Compound & Symmetry & Functional & Linear dichroism of the S K edge [Mb] & Depth of the S K edge's first peak under the conduction band by the Bethe-Salpeter equation [eV] \\
\hline
CuGa2AsS2 & I-4m2 & BSE on r²SCAN & 0.11 & -0.9 \\
bismuth tin sulfide (Bi4SnS7) & P-3m1 & BSE on r²SCAN & 0.22 & -0.9 \\
Sc2SeS2 & Immm & BSE on r²SCAN & 0.13 & -1.5 \\
Bi3AsS3 & R3m & BSE on r²SCAN & 0.08 & -0.4 \\